First-principles data

| formula | space group | system | theory | remark | computed minimum vertical band gap [eV] |
|---|---|---|---|---|---|
| monoclinic ordered HfS₁.₅Se₀.₅ | C2/m | - | HSE06+D3(BJ) | - | 1.511 |
| stannite Cu₂CdSiTe₄ | - | +2.4% biaxial strain in the (110) plane | PBEsol | doubtful: the gap is so narrow that the bands may be crossed or inverted | 0.146 |
| Hf3Pt2S7Se3 | P3m1 | - | GLLB-SC | - | 1.396 |
| orthorhombic Sr₂CaCl₆ | Immm | - | HSE06+D3 | - | 6.635 |